{"compound": "pristine Ru(0001)", "system": "reaction Ti(NMe2)4 → C8H23N4Ti* + H* (by C-H scission; Ti(NMe2)4 = tetrakis(dimethylamido)titanium) at a full inhibitor layer of acetic acid (bound by AcOH → C2H3O2* + ½ H2; 7.6 per nm²), lateral cell area 1.57 nm², under 10 Pa of gas", "method": "transition-state theory on rev-vdW-DF2//r2SCAN+rVV10", "remark": "not checked against measurements; from a constrained structure, not a true saddle; the inhibitors move aside, over an unknown barrier; with estimated vibrations", "Arrhenius parameter E_a for the rate constant from the adsorbed state at 250 °C [eV]": 4.10, "base-10 logarithm of the unimolecular rate constant from the adsorbed state in s⁻¹ at 250 °C": -31.3, "log10 of the reaction probability per impingement at T = 250 °C": -46.8}
{"compound": "a-Si3N4 with 4.3 NH2/nm² and 4.3 NH/nm²", "system": "reaction C6H5S* + H2O → PhSH + OH* at a full inhibitor layer of benzenethiol (bound by PhSH + NH2* → C6H5S* + NH3; 3.4 per nm²), lateral cell area 1.16 nm², under 10 Pa of gas", "method": "transition-state theory on r2SCAN+rVV10", "remark": "this method missed its lab check on layers' densities and losses; its edge-sharing tetrahedra may be unusually reactive; one patch of a glass that a learned potential made; the slab has a lower form", "Arrhenius parameter E_a for the rate constant from the adsorbed state at 250 °C [eV]": 1.10, "base-10 logarithm of the Arrhenius A factor for reaction from the adsorbed precursor state in s⁻¹ at 250 °C": 12.3, "base-10 logarithm of the unimolecular rate constant from the adsorbed state in s⁻¹ at 250 °C": 1.7, "log10 of the rate constant of the reverse reaction in s⁻¹ at 250 °C": -3.5, "E_a for desorption of the gaseous product (Arrhenius, 250 °C) [eV]": 0.50, "log10 of the product desorption prefactor in s⁻¹ (250 °C)": 17.0}
{"compound": "OH-terminated amorphous SiO2 (4.1 OH nm⁻²)", "system": "reaction O-H* + Hf(NMe2)4 → O-Hf(NMe2)3* + HNMe2 (Hf(NMe2)4 = tetrakis(dimethylamido)hafnium) at a full inhibitor layer of bis(dimethylamino)dimethylsilane (bound by SiMe2(NMe2)2 + H* → SiC4H12N* + C2H7N; 2.1 per nm²), less one molecule per cell,, lateral cell area 1.45 nm², under 10 Pa of gas", "method": "transition-state theory on optB88-vdW//r2SCAN+rVV10", "remark": "not checked against measurements; from a constrained structure, not a true saddle; one patch of a glass that a learned potential made; the reference layer relaxed to a lower form; the slab has a lower form; with estimated vibrations", "Arrhenius parameter E_a for the rate constant from the adsorbed state at 250 °C [eV]": 0.21, "base-10 logarithm of the unimolecular rate constant from the adsorbed state in s⁻¹ at 250 °C": 7.8, "log10 of the rate constant of the reverse reaction in s⁻¹ at 250 °C": 0.9, "log10 of the reaction probability per impingement at T = 250 °C": -1.5}